Calculated properties

Q: What does DFT-r2SCAN give for half-Heusler TiPtGe (space group F-43m) (remark: doubtful)?
A: The static dielectric constant is 22.

Task: estimate the DFT (LDA) result for In2AlN2Sb (space group P3m1) (remark: doubtful: it includes the strain energy of another functional's geometry).
Answer: formation energy -0.3 eV/atom

Q: What does SG4 give for the lanthanum cobalt boride LaCo2B2 (space group I4/mmm) (at 12 GPa)?
A: The volume is 12 Å³/atom.

Q: What does PET-MAD-S 1.6 (machine-learned potential) give for wurtzite beryllia (+2.25% shear strain between [1-100] and [11-20])?
A: The energy relative to the unstrained cell is 1.752 meV/atom and the shear stress is 3.667 GPa.

Task: estimate the DFT-PBEsol result for CaRhNi (space group Imma).
Answer: resistivity at 300 K 19 μΩ cm

Q: What does DFT (LDA) give for the manganese yttrium bismuth oxide Mn2YBiO6 (space group R3) (remark: doubtful: it includes the strain energy of another functional's geometry)?
A: The formation energy is -2.2 eV/atom.

Q: What does DFT-PBEsol give for ordered Rb2S0.5Se0.5 (space group P4/mmm) (-1% biaxial strain in the (001) plane)?
A: The lowest optical phonon at the zone centre (negative if imaginary) is 49.38 cm⁻¹, the mean electronic relative permittivity is 3.350, the long-wavelength refractive index (mean over directions) is 1.830 and the birefringence (extraordinary less ordinary index) is 0.003.

Task: estimate the DFT-PBEsol result for the nickel cobalt silicide NiCo2Si2 (space group P3m1) (on the lattice of NiCo2Ge2).
Answer: resistivity times mean free path, ρλ (along c) 18.05 10⁻¹⁶ Ω m²